Simulation summary

| crystal | space group | functional | computed energy band gap [eV] | experiment |
|---|---|---|---|---|
| K3Rh5Te10 | #12 | HSE | 0.00 | - |
| MgSnO2(OH)2 | P21 | HSE | 4.36 | - |
| CsF6Ta | #148 | r²SCAN | 7.15 | - |
| BrCuSeTe | #19 | r2SCAN+rVV10 | 0.85 | - |
| Na5P3S10 | #5 | HSE | 3.25 | - |
| K3NaS2 | #72 | DD-r2SCANH | 4.77 | - |
| CuGeLu | #186 | GGA-PBE | 0.00 | - |
| B13Li3N14 | #6 | r2SCANh | 1.19 | - |
| Co2GaSbV2 | #122 | r2SCAN+rVV10 | 0.75 | - |
| CrNbVO6 | P42nm | r²SCAN | 0.43 | - |
| SrTiWO6 | F-43m | r²SCAN | 1.60 | - |
| AlLi3P2 | #64 | DD-r2SCANH | 2.62 | band gap = 2.75 eV (orthorhombic, approximate value) |